- ScAgSe2 (P2_12_12_1, no. 19): HSE06 hybrid DFT theoretical Eg (direct) 1.728 eV
- (100)-oriented BaMg2O3 surface (Immm, no. 71), thickness t = 5.3 Å: HISS theoretical Eg (direct) 3.829 eV
- KCuTe (P-6m2), (11-20) surface, 6.6 Å film: DFT-LDA theoretical Eg (direct) 1.437 eV
- CaPb2Te3 (P-3m1), (11-20) surface, 11.3 Å film: HSE06 hybrid DFT theoretical Eg (direct) 1.298 eV
- KSrBr3 (Cmcm, no. 63): r2SCAN meta-GGA theoretical Eg (direct) 5.073 eV
- (010)-oriented ordered In0.5Al0.5N surface (Pna2_1, no. 33), thickness t = 13.3 Å: HSE06 hybrid DFT theoretical Eg (direct) 2.506 eV; vs measured: In0.5Al0.5N (alloy, wurtzite, P63mc): optical gap = 2.56 eV (film, sputtered on sapphire, degenerate n-type 10^20-10^21 cm-3, Burstein-Moss shifted)
- Rb2NiSb2, (100)-oriented slab, film thickness ~7 Å, plane indexed on the ordered lattice, P replacing the outermost Sb atoms: HSE12 theoretical Eg (direct) 1.885 eV
- (010)-oriented Bi3AsSe3 surface (P2_1/m, no. 11), thickness t = 8.4 Å: HSE12s theoretical Eg (direct) 0.946 eV